First-principles data

We ran PBEsol on Ru 3-atom cluster on the bare (001) face of tetragonal W2N (β-Mo2N-type) (lowest-energy flat-lying configuration) (remark: the surface is metastable, as it has a lower form) and found that its minimum Ru–Ru distance within the cluster is 2.61 angstrom, its shortest adsorbate–N(surface) distance is 1.94 angstrom, its sum of the Bader charges of the cluster atoms is -1.24 e, its net spin magnetization of the cluster by Hirshfeld partitioning is 0.0 μ_B and its metal–support adhesion energy of the whole cluster, with the free cluster held in its adsorbed shape (positive if bound) is 14.47 eV.
We ran PBEsol on the Si adatom on Si-terminated W5Si3-type W5Si3(101) (surface atoms repositioned to the most stable arrangement identified in the cell of the ideal termination) (remark: the same calculation in r2SCAN missed its lab check on pure metals' adatoms; a lower path may exist; a lower form of the defect may exist) and found that its migration barrier across [-1-11] is 1.27 eV and its sum of formation and migration energies for diffusion across [-1-11], stoichiometric composition at 300 °C is 1.56 eV.
We ran ωB97M-V//ωB97X-D3(BJ) on the gas-phase dissociation IrCl2(OH)⁻ → IrCl2 + OH⁻ (remark: not checked against measurements) and found that its E_diss at 0 K is 3.83 eV.
We ran DD-r2SCAN on iridium at an interstitial site in GaAs (gallium arsenide) (μ_tot(q = +2) = 1 μB, μ_tot(q = +1) = 2 μB) (remark: the spin is unsure) and found that its double donor level (2+/+) above Ev is 0.19 eV and its double donor level (2+/+) below Ec is 1.16 eV.
We ran ωB97M-V/SMD//B3LYP-D4 on the aqueous reaction H2O + H16OSi10 (SMILES O[SiH]1[SiH]2[SiH2][SiH]3[SiH2][SiH]([SiH2]2)[SiH2][SiH]1[SiH2]3) → H16O2Si10 (SMILES O[Si]1(O)[SiH]2[SiH2][SiH]3[SiH2][SiH]([SiH2]2)[SiH2][SiH]1[SiH2]3) + H2 (undissociated species, c = 1 mol/L, pure H2O as implicit solvent only) (remark: checked against only a few measurements) and found that its ΔG at 25 °C is -74.9 kJ mol⁻¹ and its ΔE_rxn (electronic) is -62.3 kJ mol⁻¹.
When the reaction O-H* + acetone → O-(acetone·H)* on amorphous Al2O3 with 7.2 OH/nm² (lateral cell area: 1.11 nm²) is calculated with ωB97M-V//r2SCAN+rVV10 (remark: r2SCAN+rVV10 missed its lab check on barriers; one patch of a glass that a learned potential made; the slab has a lower form), the ΔETS (vs. separated reactants) is 0.23 eV.
When a 5-layer stack of BN in Ab Ba Ac Ca Ac stacking (stacking written from the bottom layer up, anion sites capitalized) is calculated with r2SCAN+rVV10 (remark: not checked against measurements), the V_2 − V_1 (mean electrostatic potential at each layer's atoms, layers numbered from the bottom) is 27.0 mV, the charge transfer (CT) in electrons from lower layer 1 to upper layer 2 is -0.15 ×10¹² cm⁻², the V_3 − V_2 (mean electrostatic potential at each layer's atoms, layers numbered from the bottom) is 122.5 mV, the charge transfer (CT) in electrons from lower layer 2 to upper layer 3 is -3.25 ×10¹² cm⁻², the V_4 − V_3 (mean electrostatic potential at each layer's atoms, layers numbered from the bottom) is 1.9 mV and the charge transfer (CT) in electrons from lower layer 3 to upper layer 4 is 0.01 ×10¹² cm⁻².
When the reaction HfCp(NMe2)3 → C11H22HfN3* + H* (by C-H scission; HfCp(NMe2)3 = (cyclopentadienyl)tris(dimethylamido)hafnium) at a full inhibitor layer of CF3COOH (bound by CF3COOH → C2O2F3* + ½ H2; 6.1 per nm²) on clean Cu(111) (surface cell area 1.48 nm², p = 10 Pa) is calculated with transition-state theory on r2SCAN+rVV10 (remark: not checked against measurements; a higher saddle may lie on the way; a surface atom is drawn up, over an unknown barrier; an unconfirmed saddle; the adsorbed precursor is ionized, so this holds only at about one per cell; the inhibitors move aside, over an unknown barrier; with estimated vibrations), the Arrhenius activation energy of the surface reaction starting from the adsorbed state at 250 °C is 2.79 eV, the log10(ν / s⁻¹) of the reaction out of the adsorbed state at 250 °C is 12.7 and the log10(k/s⁻¹) from the adsorbed state at 250 °C is -14.1.